Ti$_{3}$CoPt$_{2}$ (No. 123) / r2SCAN / small-sphere absorption in water over the 400–700 nm range: 14 μm²/μm³ / small-sphere absorption in water over the 700–1350 nm range: 4.2 μm²/μm³
Hf$_{3}$S$_{4}$ (No. 65) / r2SCAN / small-sphere absorption in water over the 400–700 nm range: 45 μm²/μm³ / small-sphere absorption in water over the 700–1350 nm range: 4.5 μm²/μm³
NiZn2Si2 (C2/m) / r2SCAN / small-sphere absorption in water over the 400–700 nm range: 9.1 μm²/μm³ / small-sphere absorption in water over the 700–1350 nm range: 4.6 μm²/μm³
Sr$_{2}$Cu$_{3}$Si$_{2}$ (No. 12) / r2SCAN / small-sphere absorption in water over the 400–700 nm range: 20 μm²/μm³ / small-sphere absorption in water over the 700–1350 nm range: 7.4 μm²/μm³
Th$_{3}$Ni$_{4}$Si$_{4}$ (No. 71) / r2SCAN / small-sphere absorption in water over the 400–700 nm range: 14 μm²/μm³ / small-sphere absorption in water over the 700–1350 nm range: 6.4 μm²/μm³
BaPtAl$_{4}$ (No. 51) / r2SCAN / small-sphere absorption in water over the 400–700 nm range: 13 μm²/μm³ / small-sphere absorption in water over the 700–1350 nm range: 4.5 μm²/μm³
ZrPdZn$_{2}$ (No. 63) / r2SCAN / small-sphere absorption in water over the 400–700 nm range: 17 μm²/μm³ / small-sphere absorption in water over the 700–1350 nm range: 5.7 μm²/μm³
Mg$_{14}$GaSb (No. 38) / r2SCAN / small-sphere absorption in water over the 400–700 nm range: 6.3 μm²/μm³ / small-sphere absorption in water over the 700–1350 nm range: 1.4 μm²/μm³
La4BiSe3 (I4/mmm) / r2SCAN+rVV10 / small-sphere absorption in water over the 400–700 nm range: 15 μm²/μm³ / small-sphere absorption in water over the 700–1350 nm range: 23 μm²/μm³
La$_{4}$BiAs$_{3}$ (No. 47) / r2SCAN+rVV10 / small-sphere absorption in water over the 400–700 nm range: 10 μm²/μm³ / small-sphere absorption in water over the 700–1350 nm range: 4.7 μm²/μm³
Ta3W (Immm) / r2SCAN / small-sphere absorption in water over the 400–700 nm range: 14 μm²/μm³ / small-sphere absorption in water over the 700–1350 nm range: 5.2 μm²/μm³
Ti$_{6}$AlC$_{4}$ (No. 63) / r2SCAN / small-sphere absorption in water over the 400–700 nm range: 13 μm²/μm³ / small-sphere absorption in water over the 700–1350 nm range: 5.4 μm²/μm³
Hf$_{2}$Pd$_{2}$Cu$_{2}$InGa (No. 115) / r2SCAN / small-sphere absorption in water over the 400–700 nm range: 16 μm²/μm³ / small-sphere absorption in water over the 700–1350 nm range: 4.9 μm²/μm³
Y2ZrAu6 (C2/m) / r2SCAN / small-sphere absorption in water over the 400–700 nm range: 18 μm²/μm³ / small-sphere absorption in water over the 700–1350 nm range: 6.6 μm²/μm³
Y3Rh8In (R3m) / r2SCAN / small-sphere absorption in water over the 400–700 nm range: 15 μm²/μm³ / small-sphere absorption in water over the 700–1350 nm range: 3.3 μm²/μm³
La2Ni3ZnSn4 (P-4m2) / r2SCAN / small-sphere absorption in water over the 400–700 nm range: 16 μm²/μm³ / small-sphere absorption in water over the 700–1350 nm range: 8.0 μm²/μm³
Ca2Cu15Ag2 (R-3m) / r2SCAN / small-sphere absorption in water over the 400–700 nm range: 24 μm²/μm³ / small-sphere absorption in water over the 700–1350 nm range: 2.3 μm²/μm³
Zr5In4Al (P4/mmm) / r2SCAN / small-sphere absorption in water over the 400–700 nm range: 14 μm²/μm³ / small-sphere absorption in water over the 700–1350 nm range: 6.7 μm²/μm³
Ba2PtSn2 (C2/m) / r2SCAN / small-sphere absorption in water over the 400–700 nm range: 19 μm²/μm³ / small-sphere absorption in water over the 700–1350 nm range: 8.1 μm²/μm³
SrNiAuP (No. 129) / r2SCAN / small-sphere absorption in water over the 400–700 nm range: 28 μm²/μm³ / small-sphere absorption in water over the 700–1350 nm range: 7.4 μm²/μm³
Y3Ru2Pt (P4/mmm) / r2SCAN / small-sphere absorption in water over the 400–700 nm range: 20 μm²/μm³ / small-sphere absorption in water over the 700–1350 nm range: 5.4 μm²/μm³
La2AuIn8 (P4/mmm) / r2SCAN / small-sphere absorption in water over the 400–700 nm range: 16 μm²/μm³ / small-sphere absorption in water over the 700–1350 nm range: 3.6 μm²/μm³
CaPd$_{2}$Ge (No. 63) / r2SCAN / small-sphere absorption in water over the 400–700 nm range: 26 μm²/μm³ / small-sphere absorption in water over the 700–1350 nm range: 5.7 μm²/μm³
HoCr2Si2 (I4/mmm) / r2SCAN / small-sphere absorption in water over the 400–700 nm range: 12 μm²/μm³ / small-sphere absorption in water over the 700–1350 nm range: 5.0 μm²/μm³